DFT results

We ran PBE on ordered InGa$_{0.5}$Al$_{0.5}$O$_3$ (space group #146) and found that its K$_0$ is 162 GPa.
When BaPbHfZrO$_6$ (space group #47) is calculated with PBE0@PBE, the calculated band-gap energy is 5.68 eV.
When Si$_4$GeC$_3$ (space group #215) (uniaxially strained by -1% along [111]) is calculated with MACE-MPA-0 (machine-learned potential), the volume is 12.7 Å3/atom.
In the lab, unstrained CdS (P63mc) shows a band gap of 2.42 eV (bulk). When greenockite (CdS) (+1.2% (11$\bar{2}$0) biaxial strain) is calculated with LDA, the calculated band-gap energy is 0.92 eV.